Crystal	Symmetry	Method	ΔE_f [eV atom⁻¹]
NbFeB	Pmma	r2SCAN	-0.49
ReAcK₂O₆	Fm-3m	r2SCAN	-2.37
CaSb2H2F14	P21/c	r2SCAN	-2.62
La2Co3NiAs4	P-4m2	r2SCAN	-0.79
V₂TiSrO₈	C2/c	r2SCAN	-2.96
KLiHgS2	I-4m2	r2SCAN	-1.00
Pb2FePuO8	Cmmm	r2SCAN+U	-1.70
PaBa₃K₄O₈	C2/m	r2SCAN	-2.49